DFT results

With PBEsol, we obtain for Cl at the N position (Cl_N) in β-GaN (1 out of 16) (remark: doubtful) a net spin magnetic moment per cell of 0.367 Bohr magnetons and a largest on-site spin moment of 0.017 Bohr magnetons.